Computed values

We ran r²SCAN on TmRuSi (space group Pnma) and found that its real part of the relative permittivity at 633 nm is 4.1 and its dielectric loss factor ε″ at 633 nm wavelength is 18.
We ran HSE06 on C30H24CdN4O8 (space group P-1) and found that its computed electronic band gap is 3.36 eV.
When CuFeCl4 (space group P-42c) is calculated with r2SCAN+U+rVV10, the magnetic moment is 0.00 Bohr magnetons per atom.
We ran r²SCAN on RbCuMnSe2 (space group I-4m2) and found that its AFM ordering temperature (TN) is 187 K, its magnetic ordering temperature in the mean-field approximation is 446 K, its Curie–Weiss temperature is -429 K, its width of the magnon spectrum is 50 meV, its spin-wave velocity along the fastest direction is 21 km/s and its slowest spin-wave velocity vsw is 0.25 km/s.